Simulation summary

Co2NiB (space group I-4), (110) surface, 11.8 Å film by GGA-PBEsol (remark: doubtful: the cells may differ in a second way, such as a distortion that only some of them made, so their differences needn't come from the stated change) -> density of states within about 0.2 eV of the Fermi energy 1.051 states/eV per atom, spin polarization near the Fermi level -51.01 %
Cd2HgS2Se (space group Cmc21, #36) by MACE-MPA-0 (machine-learned potential) -> K0 46 GPa
CoMnRhZn(110) surface (space group F-43m, #216), 4.1 Å film by DFT-LDA -> magnetization M 1.33 μ_B/atom
Ag2AsCs3PRb (space group Pm, #6) by DFT-LDA (remark: doubtful: it includes the strain energy of another functional's geometry) -> ΔE_mix vs. Amm2 Cs4Ag2PAs and Amm2 Rb4Ag2PAs 2.843 meV/atom
MoTaV, (100) film, about 8 Å thick (on the ordered crystal's own axes), with Nb for the outermost V by HSE -> work function 3.93 eV
AgCu3Ni2Sn2(11-20) surface (space group R-3m, #166), 10.7 Å film by MACE-MPA-0 (machine-learned potential) -> γ_surf 0.87 J m-2
Mo3S6Se2Ta (space group P-6m2, #187), I_Se, 1 in 8 by MS-B86bl -> density of states within about 0.4 eV of the Fermi energy 0.175 states/eV per atom
AsCa2H (space group Cmcm, #63), H_i^{×}, 32-atom cell, from the pure elements by SCAN+rVV10 (remark: doubtful: it includes the strain energy of another functional's geometry) -> formation energy E_f 1.24 eV
BaCdS2(001) surface (space group Pnma, #62), 20.7 Å film by TASK -> electron affinity (EA) 3.38 eV
GeI4La4Pb (space group C2/m, #12) by HSE06+D3 -> volume 39.6 Å³/atom
GeSe4Sn (space group Pc, #7), Ge_i^{×}, 36-atom cell, from the pure elements by DFT-LDA (remark: doubtful: it includes the strain energy of another functional's geometry) -> formation energy E_f 0.39 eV
Cu3ScY2(101) surface (space group P4/mmm, #123), 6.4 Å film by r²SCAN -> density of states within about 0.2 eV of the Fermi energy 0.998 states/eV per atom